At the r2SCAN+rVV10 level, In substituting for Zr (next to 3 S and 3 Se) in ZrSSe [P1] (1 in 12) (remark: doubtful: it includes the strain energy of another functional's geometry) shows a substitution energy E_sub of 4.37 eV.
At the PET-OMat-S (machine-learned potential) level, a Ga-for-Ta substitution (Ga_Ta) in S2Se2TaW [No. 187] (1-in-4 replacement) (remark: doubtful: it includes the strain energy of another functional's geometry) shows a substitution energy E_sub of 3.55 eV.
At the PET-MAD-S 1.6 (machine-learned potential) level, a P-for-As substitution (P_As) in Ag3AsO4 [No. 218] (1-in-4 replacement) shows a substitution energy E_sub of -3.81 eV.
According to DFT (PBEsol), a N-for-O substitution (N_O) in ilmenite-type AsLiO3 (1-in-24 replacement) has a substitution energy E_sub of 4.65 eV.
According to MACE-MPA-0 (machine-learned potential), a Cd-for-Ga substitution (Cd_Ga) in hexagonal GaN (1-in-18 replacement) has a substitution energy E_sub of 2.53 eV.
According to MACE-MPA-0 (machine-learned potential), Ge substituting for Sb (site 2 of 3) in InGa5As3Sb3 [P3m1] (1 in 9) has a substitution energy E_sub of 0.38 eV.
At the DFT (PBEsol) level, Cu substituting for Zn (site 1 of 5) in CdZn5O6 [P3m1] (1 in 15) (remark: doubtful: it includes the strain energy of another functional's geometry) shows a substitution energy E_sub of 2.74 eV.
According to optB88-vdW, a P-for-S substitution (P_S) (site 2 of 2) in 4H-S2Sn (1-in-16 replacement) (remark: doubtful: it includes the strain energy of another functional's geometry) has a substitution energy E_sub of 2.15 eV.
At the LAK level, a Cd-for-In substitution (Cd_In) in InLiO [No. 123] (1 in every 8, with -1.5% equibiaxial strain parallel to (001) in the ordered crystal's frame) (remark: doubtful: it includes the strain energy of another functional's geometry) shows a substitution energy E_sub of 0.48 eV.
According to DFT (PBEsol), As substituting for Te (next to 2 Be and 2 Hg) in BeHgZn2Te4 [Pmm2] (1 in 16) has a substitution energy E_sub of 0.79 eV.
According to r2SCAN+SOC, an As-for-Si substitution (As_Si) (next to 2 Ge, 3 Si, 2 V and 3 W) in Ge3Si3VW2 [No. 8] (1-in-9 replacement) (remark: doubtful: it includes the strain energy of another functional's geometry) has a substitution energy E_sub of 0.54 eV.
At the DFT (PBEsol) level, a Si-for-Al substitution (Si_Al) in AlBi2FeO6 [No. 146] (1-in-4 replacement) shows a substitution energy E_sub of 0.59 eV.
According to PET-OMat-S (machine-learned potential), a Hg-for-Na substitution (Hg_Na) in INa [No. 139] (-1.2% biaxial strain in the (001) plane, 1/16 doping) has a substitution energy E_sub of 2.73 eV.
At the RPBE level, an Al-for-Co substitution (Al_Co) in CoNi2S4 [No. 70] (1-in-4 replacement) (remark: doubtful: it includes the strain energy of another functional's geometry) shows a substitution energy E_sub of -0.75 eV.
According to r2SCAN meta-GGA, Fe substituting for Mn in Mn2Co4TlGa [R-3m] (1 in 8) (remark: doubtful: it includes the strain energy of another functional's geometry) has a substitution energy E_sub of -0.08 eV.
At the DFT-LDA level, a Si-for-Al substitution (Si_Al) (site 1 of 5) in Al5As4Sb [No. 160] (1-in-20 replacement) (remark: doubtful: it includes the strain energy of another functional's geometry) shows a substitution energy E_sub of 1.82 eV.
At the DFT (PBE) level, a Ga-for-Si substitution (Ga_Si) in Mo3Si [No. 225] (1-in-8 replacement) shows a substitution energy E_sub of 0.67 eV.
According to DFT (PBE), a Hf-for-Ca substitution (Hf_Ca) in B6Ca [No. 221] (1-in-8 replacement) has a substitution energy E_sub of 2.81 eV.
According to r2SCAN meta-GGA, a B-for-Si substitution (B_Si) (site 2 of 2) in C2MoSi [No. 156] (1-in-8 replacement) has a substitution energy E_sub of 2.08 eV.
At the DFT-LDA level, a Fe-for-Co substitution (Fe_Co) in CoF4Ni [No. 65] (1-in-4 replacement) (remark: doubtful: it includes the strain energy of another functional's geometry) shows a substitution energy E_sub of -0.92 eV.
At the r2SCAN meta-GGA level, Sb substituting for Si (site 5 of 5) in CSi5 [P-6m2] (1 in 30) shows a substitution energy E_sub of 1.56 eV.
According to AM05, Au substituting for Pd in Sr2PdO3 [Immm] (1 in 5) (remark: doubtful: it includes the strain energy of another functional's geometry) has a substitution energy E_sub of 1.08 eV.
At the LAK level, a C-for-B substitution (C_B) in hexagonal B2Re (1-in-16 replacement) (remark: doubtful: it includes the strain energy of another functional's geometry) shows a substitution energy E_sub of 1.60 eV.
At the DFT (PBEsol) level, a Ti-for-Nb substitution (Ti_Nb) in AsNb [No. 109] (1-in-18 replacement) shows a substitution energy E_sub of -0.33 eV.